{"formula": "cluster of 4 Rh atoms on W(110)", "case": "most stable configuration found, no reaction with the surface", "xc": "r2SCAN+rVV10", "remark": "this method missed its lab check", "energy per atom to break the cluster up completely into isolated adatoms on the surface [eV]": 0.15, "detachment energy of one atom to an isolated adatom [eV]": 0.31, "E/atom above the bulk metal [eV]": -0.68, "cohesive energy per atom of the adsorbed cluster, including its bonding to the surface, vs. free atoms (positive = bound) [eV]": 6.47, "energy cost of dividing into two surface-bound clusters with 2 and 2 atoms [eV]": 0.51}